trigonal ScCu<sub>2</sub>InO<sub>4</sub> [P-3m1] was studied in MACE-MPA-0 (machine-learned potential), where its elastic constant C44 equals 15.23 GPa.
Within PBE, hexagonal HfWN<sub>2</sub> [P-6m2] is found to have a lattice constant a of 2.947 Å and a lattice constant c of 5.898 Å.
Within PBE+D3(BJ), a freestanding sheet of monoclinic LiBiCl<sub>4</sub> [C2/m] (2L) is found to have a mean distance to the nearest neighbour of 2.627 Å, a height between the outermost atoms of 9.079 Å and a mean spacing of the layers of 5.940 Å.
Within rVV10, a (010) film of TiPtSi2 (about 11 Å thick (on the ordered crystal's own axes), with Ge for the outermost Si) is found to have a calculated band gap of 0.00 eV.
Within PBE, orthorhombic Pd<sub>2</sub>GeSi [Pmn2<sub>1</sub>] is found to have a formation energy of -0.49 eV per atom.
Within PBE, the (010) surface of PdSn [Pnma] (5.9 Å film) is found to have a work function of 4.09 eV.
Neutral H at an interstitial site in wurtzite AlN [P6<sub>3</sub>mc] (36 atoms/cell) was studied in PBEsol, where its net spin moment of the cell equals 1 μB and its largest spin moment on one atom equals 0.417 μB.
A neutral Ga-on-Te antisite in trigonal Ga<sub>4</sub>TeSe<sub>3</sub> [P3m1] (32 atoms/cell) was studied in HSE03 (remark: doubtful), where its calculated widest gap near the Fermi level equals 0.435 eV, its net spin moment of the cell equals 0.000 μB and its largest spin moment on one atom equals 0.000 μB.
Within PBE, Bi substituting for Nb (site 3 of 3) in TaNbCN [Pm] (1 in 6) is found to have a density of states within about 0.4 eV of the Fermi level of 0.343 states/eV per atom.
Within HSE06, the (11-20) surface of Sn2SSe [R-3m] (4.1 Å film) is found to have a calculated band gap of 1.81 eV.
Within PET-OMat-S (machine-learned potential), Ru substituting for Ir in Zr2IrAuSn2 [R3m] (1 in 4) is found to have a substitution energy of 1.04 eV.
The (110) surface of L21 TiFe<sub>2</sub>Sn (4.2 Å thick layer) was studied in PBE (remark: doubtful: it includes the strain energy of another functional's geometry), where its surface energy equals 1.72 J/m².
The (010) surface of orthorhombic LiC [Immm] (7.2 Å thick layer) was studied in PBEsol, where its ionization potential equals 6.16 eV.
Within PET-MAD-S 1.6 (machine-learned potential), a substitutional Pb impurity at the Nb site (site 1 of 3) in monoclinic HfTa<sub>2</sub>Nb<sub>3</sub>N<sub>6</sub> [Pm] (1 out of 6) is found to have a substitution energy of 5.65 eV.
Within r2SCAN, a (010)-oriented slab of TiGeSi (roughly 9 angstroms thick, using the ordered phase's crystallographic axes, outermost germanium atoms replaced by carbon) is found to have a density of states within about 0.2 eV of the Fermi level of 0.493 states/eV per atom.
A neutral O vacancy defect in rutile-type IrO<sub>2</sub> (24-site supercell, μ_O at the O-rich limit) was studied in SevenNet-0 (machine-learned potential), where its formation energy equals 3.14 eV.